Compound, Symmetry, lab value, Method, Remark, Result
YNi3Al4, Im-3m, -, DFT-r2SCAN, -, theoretical density 5.203 g/cm3; average nearest-neighbor distance 2.684 Å; a-axis lattice constant 6.197 Å; mean bond length at the Y site for 8-fold coordination 2.684 Å; mean bond length at the Ni site for 8-fold coordination 2.684 Å
Sr2CuO4, I4/mmm, "a = 3.795, c = 12.507 Å (oxygen content 4-δ)", DFT-r2SCAN, -, theoretical density 5.535 g/cm3; average nearest-neighbor distance 2.081 Å; a-axis lattice constant 3.851 Å; c 12.25 Å; ⟨d⟩ from the Cu site to its 6 NNs 1.921 Å
Ga4AsSb3, P3m1, -, DFT-r2SCAN, -, theoretical density 5.465 g/cm3; average nearest-neighbor distance 2.578 Å; a-axis lattice constant 4.245 Å; c 14.00 Å; ⟨d⟩ from the Ga site to its 4 NNs 2.609 Å
Ta2O5, C2/m, Ta2O5 (phase not stated): density = 8.2 g/cm³ (printed as specific gravity), DFT-r2SCAN, doubtful: a label or description may not fit the structure that was computed, theoretical density 5.985 g/cm3; shortest Ta–neighbor distance in the first coordination shell 1.841 Å; longest center-to-vertex distance in the Ta coordination polyhedron 2.089 Å
BaSrAuAg, F-43m, -, DFT-r2SCAN, -, theoretical density 7.162 g/cm3; average nearest-neighbor distance 3.417 Å; a-axis lattice constant 7.891 Å; ⟨d⟩ from the Au site to its 8 NNs 3.417 Å
Sc3GaO, P63/mmc, -, DFT-r2SCAN, -, theoretical density 4.420 g/cm3; average nearest-neighbor distance 2.371 Å; a-axis lattice constant 6.126 Å; c 5.101 Å; shortest interatomic distance involving Ga 3.063 Å
Sr4Zr3PbO12, P-1, -, DFT-r2SCAN, -, theoretical density 6.041 g/cm3; average nearest-neighbor distance 2.183 Å; a-axis lattice constant 5.811 Å; lattice constant b 5.872 Å; c 8.244 Å; mean bond length at the Zr site for 6-fold coordination 2.102 Å
SrSn2Sb2, R-3m, -, DFT-r2SCAN, -, theoretical density 4.909 g/cm3; average nearest-neighbor distance 3.045 Å; a-axis lattice constant 4.440 Å; c 33.80 Å; ⟨d⟩ from the Sn site to its 4 NNs 3.214 Å
Co3In2Ge2, Immm, -, DFT-r2SCAN, -, theoretical density 8.757 g/cm3; average nearest-neighbor distance 2.434 Å; a-axis lattice constant 3.867 Å; lattice constant b 4.469 Å; c 12.11 Å; ⟨d⟩ from the In site to its 12 NNs 2.807 Å
YCuTeS, Cm, -, DFT-PBEsol, -, theoretical density 5.620 g/cm3; average nearest-neighbor distance 2.471 Å; a-axis lattice constant 14.68 Å; lattice constant b 4.034 Å; c 7.084 Å; conventional-cell β 118.4 degrees
Sn2PbSi, C2, -, DFT-PBEsol, -, theoretical density 6.149 g/cm3; average nearest-neighbor distance 2.579 Å; a-axis lattice constant 8.902 Å; lattice constant b 9.015 Å; c 7.744 Å; conventional-cell β 124.8 degrees
Y2S2Te, Immm, -, DFT-HSE06, -, theoretical density 4.078 g/cm3; average nearest-neighbor distance 2.788 Å; a-axis lattice constant 4.186 Å; lattice constant b 5.338 Å; c 13.47 Å; ⟨d⟩ from the Y site to its 6 NNs 2.835 Å
Ba2SiO4, I4/mmm, Ba2SiO4 (Pnma): density = 5.4 g/cm³, DFT-r2SCAN, -, theoretical density 6.228 g/cm3; average nearest-neighbor distance 2.070 Å; a-axis lattice constant 3.882 Å; c 12.98 Å; ⟨d⟩ from the Ba site to its 9 NNs 2.738 Å
Ca4SSe3, Pmmm, -, DFT-r2SCAN, -, theoretical density 3.512 g/cm3; average nearest-neighbor distance 2.917 Å; a-axis lattice constant 4.152 Å; lattice constant b 5.880 Å; c 8.313 Å; ⟨d⟩ from the Ca site to its 6 NNs 2.939 Å
PdAu2In, I-4m2, -, DFT-r2SCAN, -, theoretical density 14.62 g/cm3; average nearest-neighbor distance 2.904 Å; a-axis lattice constant 4.143 Å; c 8.138 Å; shortest interatomic distance involving Au 2.904 Å
Mg2LiGaS4, I-42m, -, DFT-r2SCAN, -, theoretical density 2.453 g/cm3; average nearest-neighbor distance 2.348 Å; a-axis lattice constant 5.647 Å; c 10.76 Å; ⟨d⟩ from the Li site to its 4 NNs 2.467 Å